First-principles data

| Formula | Symmetry | Case | Method | Remark | Result |
|---|---|---|---|---|---|
| surface reaction CH3N(CH)N_ads → CH3NN_ads + CH_ads over Pt(111) | - | - | rev-vdW-DF2 | this method missed its lab check | reaction barrier measured from the adsorbed reactant 0.77 eV |
| OsAl intermetallic | Pm-3m, #221 | carbon interstitial defect, lowest-energy site, C coordinated by 2 Al and 4 Os | DFT (r2SCAN) | - | lowest of the three local vibrational mode energies of C (host atoms fixed) 70 meV; C vibrational energy ħω (middle of three modes, frozen host lattice) 70 meV; highest C vibrational frequency ħω in the rigid-lattice approximation 106 meV |